DFT results

ferruccite (NaBF4) (Cmcm), +2.4% uniaxial strain along [001] by MACE-MPA-0+D3(BJ) (machine-learned potential) => E_strain 1.077 meV/atom, uniaxial stress (tension positive) 1.109 GPa
hexagonal Ni2SbSn (No. 187), +2.25% biaxial strain in the (11-20) plane by PET-OMat-S (machine-learned potential) => E_strain 7.275 meV/atom, average in-plane normal stress (+ tensile, − compressive) 2.865 GPa
LiNbFeSn (F-43m), +0.5% biaxial strain in the (001) plane by GGA-PBEsol => E_strain 0.513 meV/atom, average in-plane normal stress (+ tensile, − compressive) 1.355 GPa
hexagonal CoIn8 (No. 189), +0.75% biaxial strain in the (0001) plane by PET-OMat-S (machine-learned potential) => E_strain 0.375 meV/atom, average in-plane normal stress (+ tensile, − compressive) 0.319 GPa
Ti5RuFe4 (P4/mmm), +0.8% uniaxial strain along [110] by SevenNet-0 (machine-learned potential) => E_strain 0.204 meV/atom, uniaxial stress (tension positive) 0.625 GPa
orthorhombic ScNbO4 (scandium niobate) (No. 65), -0.8% uniaxial strain along [100] by SevenNet-l3i5 (machine-learned potential) => E_strain 0.939 meV/atom, uniaxial stress (tension positive) -3.131 GPa
cesium silver bismuth chloride double perovskite, -1.5% biaxial strain in the (001) plane by vdW-DF-C09 => E_strain 3.007 meV/atom, average in-plane normal stress (+ tensile, − compressive) -1.088 GPa
monoclinic As2Be (No. 15), +0.8% biaxial strain in the (001) plane by GGA-PBEsol => E_strain 0.993 meV/atom, average in-plane normal stress (+ tensile, − compressive) 1.069 GPa
monoclinic MnNi2 (No. 12), +2.25% uniaxial strain along [010] by MEAM (force field) => E_strain 2.979 meV/atom, uniaxial stress (tension positive) 3.587 GPa
monoclinic GaNbO4 (gallium niobate) (No. 12), +1.5% uniaxial strain along [100], other dimensions held by GGA-PBEsol => E_strain 1.859 meV/atom, uniaxial stress (tension positive) 3.591 GPa
orthorhombic Ag2S2SnTe (No. 36), +0.5% uniaxial strain along [100] by GGA-PBEsol => E_strain 0.080 meV/atom, uniaxial stress (tension positive) 0.209 GPa
B-tantalum pentoxide, +0.5% biaxial strain in the (001) plane by GGA-PBEsol => E_strain 0.333 meV/atom, average in-plane normal stress (+ tensile, − compressive) 1.371 GPa